Simulation summary

Compound, Case, Method, Remark, Result
"AlN(0001), with NH2 on three in four of the top Al atoms and NH3 on the rest", "reaction N-H* + MoCp2H2 → N-MoH2(C5H5)* + CpH (MoCp2H2 = bis(cyclopentadienyl)dihydridomolybdenum), 1.00 nm² cell, gas at 10 Pa", transition-state theory on HSE06-D3(BJ)//r2SCAN+rVV10, r2SCAN+rVV10 missed its lab check on sticking probabilities; the polar slab has an unscreened field, "Arrhenius activation energy of the surface reaction starting from the adsorbed state at 250 °C 3.43 eV; log10 of the first-order rate constant for reaction of the adsorbed species, in s⁻¹, at 250 °C -20.5; log10 of the reaction probability per surface collision at 250 °C -31.3"
"H⁻ formation from gaseous GeH(NH2) by electron-induced ion-pair dissociation, leaving Ge(NH2)⁺", -, r2SCAN-D4//ωB97X-D3(BJ), not checked against measurements, thermochemical threshold Eth(0 K) 9.16 eV